According to HSE06, Ti₄CoSe₈ in C2/m, #12 has a largest on-site spin moment of 2.302 μB. According to HSEsol, In2MnZnF6 in Fm-3m (-3% uniaxial strain along [110], other dimensions held) has a largest on-site spin moment of 4.410 μB.